* shorted FeCAP made of (001)-oriented Pca21 Hf₀.₅Zr₀.₅O₂ and (111)-oriented, titanium-terminated TiN electrodes, 8 cation planes thick, ordered alloy, rock-salt TiN strained to fit the film, abrupt single-domain model, polarization counted from cubic fluorite, with Pt in place of the metal of the electrode's first plane at its top interface, polarized toward the top interface, at the interface that the polarization points toward: r2SCAN+rVV10 (remark: not checked against measurements; an electrode reconstructed) areal density of contacts between hafnium in the film and platinum in the electrode 12.6 per nm², minimum Hf(film)–Pt(electrode) interatomic distance d_min 2.70 Å, mean interfacial bond length between film Hf and electrode Pt 2.93 Å